NiPt3Fe4 in Pmmm
functional: DFT-PBEsol
magnetization M: 1.61 μB/atom